First-principles data

Within HISS, fluorine incorporated in place of oxygen in the amorphous InGaZnO4 network (O site originally coordinated by two Ga at 1.83 and 1.85 Å and one Zn at 1.96 Å) (remark: a learned potential made the glass; not checked against measurements; one site in one model) is found to have a reaction energy E_r for occupying the vacant O site from ½F2 (charge state going from 0 to +1, electron chemical potential at the CBM, negative if downhill) of -4.20 eV and a reaction energy E_r for occupying the vacant O site from ½F2 (charge state going from +2 to +1, electron chemical potential at the CBM, negative if downhill) of -4.79 eV.